BEEF-vdW gives MnV2B4 in Imm2 (remark: doubtful: it includes the strain energy of another functional's geometry) an enthalpy of mixing ΔH_mix from the Immm end members Mn3B4 and V3B4 of -11.02 meV per atom.